Simulation summary

| Formula | Space group | Case | Method | Formation energy with Fermi level in mid gap [eV] |
|---|---|---|---|---|
| AgVO3·H2O | Pnma | Sr dopant on an Ag site (Sr_Ag), Δμ at the growth limit of lowest defect ΔHf | r²SCAN+rVV10 with HSE06 band edges | 0.80 |